First-principles data

Compound; Theory; Remark; Dissociation energy (T = 0 K) [eV]
OsO2Cl2⁺ → OsOCl2⁺ + O (gas phase); ωB97M-V//ωB97X-D3(BJ); not checked against measurements; 3.84
the gas-phase dissociation OsF5⁻ → OsF4⁻ + F; ωB97M-V//ωB97X-D3(BJ); not checked against measurements; 3.17